First-principles data

pristine (001) facet of monoclinic-phase ZrO$_{2}$, ordered monolayer of the amine C12H27N (R-NH2 → RNH2*, R = dodecyl), molecular coverage 3.73 nm⁻², 1 per periodic cell
functional: r²SCAN+rVV10 on rev-vdW-DF2 geometries
remark: not checked against measurements; the surface may rebuild to a lower form
per-molecule reaction energy ΔE$_{r}$ (from the uncoated surface and gaseous reactant, ΔE$_{r}$ < 0 favorable): -2.50 eV